transition-state theory on HSE06-D3(BJ)//r²SCAN+rVV10 predicts that the reaction C4H10O3P* + H2O → BuPO3H2 + OH* at a full inhibitor layer of butylphosphonic acid (bound by BuPO3H2 + H* → PC4H10O3* + H2; 5.1 per nm²) on Si(100) (2×1) reconstructed surface with every dimer atom capped by one H (1.18 nm² cell, gas at 10 Pa) (remark: r2SCAN+rVV10 missed its lab check on layers' densities and losses) has a log10 of the net rate per site in s⁻¹ at 150 °C, for this reaction in the absence of competing ones of -8.9, a log10 of the net rate per site in s⁻¹ at 250 °C, for this reaction in the absence of competing ones of -7.2, a log10 of the net rate per site in s⁻¹ at 350 °C, for this reaction in the absence of competing ones of -6.0 and a log10 of the net rate per site in s⁻¹ at 450 °C, for this reaction in the absence of competing ones of -5.1. optB88-vdW//r²SCAN+rVV10 gives the reaction N-H* + MoO2Cl2 → N-MoO2Cl* + HCl on aminated m-HfO<sub>2</sub>(001) with 3.8 bridging NH<sub>2</sub>/nm² and 3.8 bridging OH/nm² (1.06 nm² cell) (remark: not checked against measurements; the slab has a lower form) a ΔE<sub>r</sub> for forming the adsorbed products from the non-interacting reactants of -1.01 eV, a reaction energy to the fully separated products, referenced to the separated reactants of -0.42 eV and a desorption energy of the gaseous by-product of 0.59 eV. transition-state theory on optB88-vdW//r²SCAN+rVV10 gives the reaction O-H* + Ru(dmbd)(CO)3 → O-Ru(CO)3(dmbd·H)* (Ru(dmbd)(CO)3 = tricarbonyl(2,3-dimethylbutadiene)ruthenium) on hydroxylated rutile SnO2(110), with 4.7 terminal OH and 4.7 bridging OH per nm² (1.29 nm² cell, gas at 10 Pa) (remark: r2SCAN+rVV10 missed its lab check on sticking probabilities; other bonds change too; sensitive to the slab's thickness; the product can fall back, so it assumes a further step that takes 1 s; the saddle may be that of another motion; with estimated vibrations) a log10 of the net rate per site in s⁻¹ at 150 °C, for this reaction in the absence of competing ones of -9.2, a log10 of the net rate per site in s⁻¹ at 250 °C, for this reaction in the absence of competing ones of -10.3, a log10 of the net rate per site in s⁻¹ at 350 °C, for this reaction in the absence of competing ones of -11.0 and a log10 of the net rate per site in s⁻¹ at 450 °C, for this reaction in the absence of competing ones of -11.5. r²SCAN+rVV10 predicts that the reaction Ta(NtBu)(NMe2)3 → Ta(NtBu)(NMe2)2* + NMe2* (Ta(NtBu)(NMe2)3 = (tert-butylimido)tris(dimethylamido)tantalum) at a full inhibitor layer of (dimethylamino)trimethylsilane (bound by SiMe3(NMe2) → SiC5H14N* + ½ H2; 2.0 per nm²) on Mo(110) (clean surface) (1.54 nm² cell) (remark: not checked against measurements; from a constrained structure, not a true saddle; the inhibitors move aside, over an unknown barrier) has a ΔE<sub>TS</sub> (vs. separated reactants) of 1.29 eV, an energy barrier with respect to the adsorbed state of 1.96 eV and a transition-state energy difference between the inhibited and uninhibited surfaces (inhibited − uninhibited, each at its best site) of 5.17 eV. RPBE//r²SCAN+rVV10 gives an inhibitor layer of 3-hexyne (bound by hexyne → C6H10*) on disordered RuO2 layer on Ru(0001), with 3.8 OH per nm² (a model of ruthenium's native oxide) (1.57 nm² cell) (remark: r2SCAN+rVV10 missed its lab check on layers' densities and losses; its electronic state is in doubt; one more molecule would fit; one patch of a glass that a learned potential made) a full-layer coverage, until sites run out or further molecules gain over 0.5 eV less than the first of 0.6 molecules per nm². transition-state theory on HSE06-D3(BJ)//r²SCAN+rVV10 predicts that the reaction O-[C5H13O2Si]* + MoCl5 → O-MoCl4* + [C5H13O2Si]Cl at a full inhibitor layer of trimethoxy(propyl)silane (bound by Si(nPr)(OMe)3 + H* → SiC5H13O2* + CH4O; 1.6 per nm²) on amorphous Ta<sub>2</sub>O<sub>5</sub> with 4.7 OH per 100 Å² of surface (1.27 nm² cell, gas at 10 Pa) (remark: not checked against measurements; an unconfirmed saddle; one patch of a glass that a learned potential made; the slab has a lower form; with estimated vibrations) has a log10 of the net rate per site in s⁻¹ at 250 °C, for this reaction in the absence of competing ones of -4.5, a log10 of the net rate per site in s⁻¹ at 400 °C, for this reaction in the absence of competing ones of -3.7 and a log10 of the net rate per site in s⁻¹ at 550 °C, for this reaction in the absence of competing ones of -3.1. transition-state theory on HSE06-D3(BJ)//r²SCAN+rVV10 gives the reaction Ru(chd)(CO)2* + H2 → RuH(CO)2(chd·H)* on hydroxylated monoclinic ZrO2(-111), with 4.5 bridging OH per nm², carrying the product of Ru(chd)(CO)3 → Ru(chd)(CO)2* + CO (1.33 nm² cell, gas at 10 Pa) (remark: not checked against measurements; other bonds change too; the adsorbed and transition states count from slightly different forms of the surface; the path runs on past a lower product; the product can fall back, so it assumes a further step that takes 1 s; the reference surface relaxed to a lower form; the saddle may be that of another motion; with estimated vibrations) a log10 of the net rate per site in s⁻¹ at 150 °C, for this reaction in the absence of competing ones of -16.0, a log10 of the net rate per site in s⁻¹ at 250 °C, for this reaction in the absence of competing ones of -14.9, a log10 of the net rate per site in s⁻¹ at 350 °C, for this reaction in the absence of competing ones of -14.1 and a log10 of the net rate per site in s⁻¹ at 450 °C, for this reaction in the absence of competing ones of -13.5. transition-state theory on optB88-vdW//r²SCAN+rVV10 gives the reaction MoH(C5H5)2* + H2 → MoH2(C5H5)2* + H* (with that H on an atom that held the fragment, and then MoC10H12 leaves to the gas) on O-MoH(C<sub>5</sub>H<sub>5</sub>)<sub>2</sub>*-modified a-SiO<sub>2</sub> (4.1 OH per square nanometre), the chemisorbed product of O-H* + MoCp2H2 → O-MoH(C<sub>5</sub>H<sub>5</sub>)<sub>2</sub>* + H<sub>2</sub> (1.45 nm² cell, gas at 10 Pa) (remark: not checked against measurements; an approximate top, which may be no true saddle; one patch of a glass that a learned potential made; the precursor's own reaction is doubtful; the slab has a lower form) an Arrhenius parameter E<sub>a</sub> for the rate constant from the adsorbed state at 250 °C of 1.22 eV, a log10 of the forward rate constant from the adsorbed state (s⁻¹) at 250 °C of -0.1, a log10 k<sub>r</sub> (reverse reaction, k<sub>r</sub> in s⁻¹) at 250 °C of 3.0 and a log10 of the probability of reaction per gas-surface collision at 250 °C of -12.6.